First-principles data

- ZrC (Fm-3m), in shear on (110) along [1-10], other stresses relaxed: DFT (r2SCAN) (remark: past the first instability in r2SCAN) frequency of the softest non-translational phonon mode in a small supercell under 14% shear strain (negative values denote imaginary modes) -4.05 THz, frequency of the softest non-translational phonon mode in a small supercell under 24.5% shear strain (negative values denote imaginary modes) -7.40 THz
- cobalt (Fm-3m, no. 225), in shear on (111) along [-1-12], other stresses relaxed: DFT (PBEsol) (remark: past the first instability in PBEsol) frequency of the softest non-translational phonon mode in a small supercell under 17.5% shear strain (negative values denote imaginary modes) -1.80 THz, frequency of the softest non-translational phonon mode in a small supercell under 21% shear strain (negative values denote imaginary modes) -2.92 THz
- V (Im-3m), in tension along [111], other stresses relaxed: DFT (r2SCAN) lowest phonon frequency at 20% tensile strain (small-supercell wavevectors, translational modes excluded, negative if imaginary) 2.98 THz
- ceria (Fm-3m, no. 225), fluorite-type structure, in tension along [100], other stresses relaxed: DFT (r2SCAN) (remark: run without spin, though a magnetic state lies lower at the highest stress; past the first instability in r2SCAN) lowest phonon frequency at 7.5% tensile strain (small-supercell wavevectors, translational modes excluded, negative if imaginary) -2.91 THz, lowest phonon frequency at 10% tensile strain (small-supercell wavevectors, translational modes excluded, negative if imaginary) -4.56 THz, lowest phonon frequency at 15% tensile strain (small-supercell wavevectors, translational modes excluded, negative if imaginary) -6.87 THz, lowest phonon frequency at 25% tensile strain (small-supercell wavevectors, translational modes excluded, negative if imaginary) -10.07 THz, lowest phonon frequency at 37.5% tensile strain (small-supercell wavevectors, translational modes excluded, negative if imaginary) -12.49 THz
- titanium aluminide (P4/mmm, no. 123), L10 structure, in uniaxial strain normal to (100), lateral lattice held: DFT (r2SCAN) (remark: run without spin, though a magnetic state lies lower at the highest stress) lowest phonon frequency at 12% tensile strain (small-supercell wavevectors, translational modes excluded, negative if imaginary) 2.45 THz, lowest phonon frequency at 18% tensile strain (small-supercell wavevectors, translational modes excluded, negative if imaginary) 1.99 THz